LDA run on BST50 (Fm-3m, cubic), under biaxial strain of +1.5% in the (001) plane (remark: doubtful) finished: strain energy E_s = 6.099 meV atom⁻¹
PET-MAD-S 1.6 (machine-learned potential) run on Zr10Al6O (P-31m, trigonal), under biaxial strain of -2.4% in the (11-20) plane finished: strain energy E_s = 12.29 meV atom⁻¹, average in-plane normal stress (+ tensile, − compressive) = -4.231 GPa
PET-MAD-S 1.6 (machine-learned potential) run on Pb3HfZrTiO9 (P3m1, trigonal), under biaxial strain of +2% in the (0001) plane finished: strain energy E_s = 9.807 meV atom⁻¹, average in-plane normal stress (+ tensile, − compressive) = 5.575 GPa
PET-OMAD-S (machine-learned potential) run on cubic barium tin oxide (Pm-3m, cubic), under biaxial strain of +1% in the (111) plane finished: strain energy E_s = 2.566 meV atom⁻¹, average in-plane normal stress (+ tensile, − compressive) = 2.888 GPa